Computed values

HSE06 predicts that a threefold-coordinated Si atom with one dangling bond and three O neighbours, near the interface between SiO2 and Si(111) (z = 4.8 Å into amorphous SiO2, with z = 0 at interface 2) (remark: one site in one model; this method missed its lab check) has an isotropic Si-29 hyperfine coupling constant of the atom with the largest spin density, charge state 0 of -1231.7 MHz.